## low-cristobalite SiO2(101) carrying 4.9 single (Q³) SiOH groups per 100 Å², reaction O-Ta(NMe2)4* + N2H4 → O-Ta(NMe2)3(NHNH2)* + HNMe2 (co-reactant's ligand exchange; following O-H* + Ta(NMe2)5 → O-Ta(NMe2)4* + HNMe2; the grafted Ta is bonded to one O of the surface), lateral cell size 1.63 nm²
r²SCAN+rVV10 results
remark: this method missed its lab check on barriers; a barrierless path may exist; a higher saddle may lie on the way; the saddle covers only a later part of the step
activation barrier (from the start of the path): 0.01 eV
transition-state energy (relative to the separated reactants): -1.23 eV
overall barrier (largest rise from any state to a later one, desorption included): 1.09 eV